Calculated properties

Q: What does LDA give for the hafnium vanadium oxide HfVO4 [I-4m2, No. 119]?
A: The near-Fermi-level density of states (DOS, window half-width ≈ 0.2 eV) is 0.575 states/eV per atom, the spin polarization near the Fermi level is 88.60 % and the highest spin magnetic moment among all atomic sites is 0.904 μ_B.